Calculated properties

hybrid DFT (HSE06) run on K4MnGa3O8(OH)4 [P-4, No. 81] finished: calculated smallest direct gap = 1.95 eV, calculated energy gap including spin-orbit interaction = 1.87 eV
DFT (r2SCAN) run on LaAgRuO4 [P21/c, No. 14] finished: formation energy = -1.88 eV/atom
r2SCAN+rVV10 run on orthorhombic CoTe2 [Pnnm] finished: magnetic moment = 0.33 μB per atom
r2SCAN+rVV10 run on Co2NiCu3As3 [P63/mmc, No. 194] (remark: the magnetic order is undecided) finished: magnetic moment = 0.00 μB per atom
DFT (r2SCAN) run on RbPO3 [R3m, No. 160] finished: modulus of elasticity in shear = 6 GPa, elastic modulus (E) = 16 GPa
DFT (r2SCAN) run on ZrMnB4 [Pbam, No. 55] finished: modulus of elasticity in shear = 205 GPa, elastic modulus (E) = 474 GPa
DFT-PBEsol run on (111) NbVMn4 surface [F-43m, No. 216], no spin finished: E_surf = 3.42 J/m^2
PBEsol against the same mixture relaxed again run on MoB2O6 [P1, No. 1], compare: mixture finished: energy above the competing phase assemblage at the GGA-PBEsol level = 39 meV per atom